DFT results

With r2SCAN, we obtain for the (103) surface of La4Sn2O (I4/mmm) (ending in half a plane of La over La and Sn) a surface energy σ of 0.82 J m⁻².
With r²SCAN with HSE06 band edges, we obtain for interstitial nitrogen in BaSi7N10 (Pc, #7) (defect formation energy minimized over growth conditions) a formation energy at the VBM for charge state -3 of 14.58 eV.